{"compound": "MgZrPd2 intermetallic", "space_group": "Cmmm", "system": "(100)-plane biaxial strain: +4.5%, cell clamped out of plane", "method": "PBEsol", "calculated bandgap energy [eV]": 0.00}
{"compound": "Sr2AuPd3Ga4", "space_group": "P-4m2", "method": "SCAN", "calculated bandgap energy [eV]": 0.00}
{"compound": "Ag2In4BiSbSe4", "space_group": "C222", "system": "on the lattice of Ag2In4BiSbTe4", "method": "PBE0", "calculated bandgap energy [eV]": 0.37}
{"compound": "silver mercury aluminum oxide (AgHgAl2O4)", "space_group": "P-6m2", "method": "MACE-MPA-0 (machine-learned potential)", "VRH shear modulus G [GPa]": 44.85, "polycrystalline Young's modulus (Hill) [GPa]": 118.8, "elastic stiffness coefficient c11 [GPa]": 265.6, "elastic stiffness coefficient c12 [GPa]": 97.68, "elastic stiffness coefficient c13 [GPa]": 29.13, "elastic stiffness coefficient c33 [GPa]": 199.9}
{"compound": "W5Mn3 intermetallic", "space_group": "P4/mmm", "method": "PET-OMat-S (machine-learned potential)", "remark": "without LO-TO splitting", "highest-frequency Γ mode without LO–TO splitting [cm-1]": 241}
{"compound": "TiVSi", "space_group": "P4/nmm", "method": "PBEsol", "remark": "without LO-TO splitting", "highest-frequency Γ mode without LO–TO splitting [cm-1]": 414}
{"compound": "C8H20Cu2I2N4S4", "space_group": "P-1", "system": "-0.75% (010) biaxial strain", "method": "DSH+SOC", "calculated lowest direct band-gap energy E_dir [eV]": 4.902}
{"compound": "barium lead sulfide (Ba2PbS3)", "space_group": "P-3m1", "system": "P3m1 ordered phase, 33% dissimilar pairs", "method": "LDA", "calculated bandgap energy [eV]": 1.83}
{"compound": "Gd2YMn4Sn4 intermetallic", "space_group": "Immm", "method": "PBEsol", "remark": "not the ground state", "crystal density [g/cm3]": 7.937, "mean nearest-neighbour (NN) spacing [Å]": 2.777, "a [Å]": 4.459, "cell parameter along the b axis [Å]": 7.163, "unit cell dimension c [Å]": 14.38, "average distance from the Gd site to its 17 nearest neighbors [Å]": 3.399}
{"compound": "Mg3NiO4", "space_group": "Cmmm", "method": "HSE06", "bulk modulus [GPa]": 178}
{"compound": "C2H6Cu", "space_group": "P21/c", "method": "LDA", "D(E) averaged from about 0.4 eV below to about 0.4 eV above E_F [states/eV per atom]": 0.087}
{"compound": "TaRuAgAl", "space_group": "F-43m", "method": "MACE-MPA-0 (machine-learned potential)", "elastic stiffness coefficient c11 [GPa]": 171.4, "elastic stiffness coefficient c12 [GPa]": 194.2, "elastic stiffness coefficient c44 [GPa]": 56.65}
{"compound": "lanthanum rhodium iridium arsenide (La2Rh4IrAs3)", "space_group": "P-4m2", "method": "MACE-MPA-0 (machine-learned potential)", "formation enthalpy [eV atom⁻¹]": -0.80}
{"compound": "SrPbH2O2ClBr", "space_group": "P3m1", "system": "+0.8% [11-20] uniaxial strain", "method": "LDA", "calculated bandgap energy [eV]": 2.76}
{"compound": "Li2BeSn intermetallic", "space_group": "F-43m", "method": "HSE06", "formation enthalpy [eV atom⁻¹]": -0.20}
{"compound": "Ga5Al3N4Sb4", "space_group": "R3m", "method": "PBEsol", "average volume per atom [Å³ per atom]": 17.4}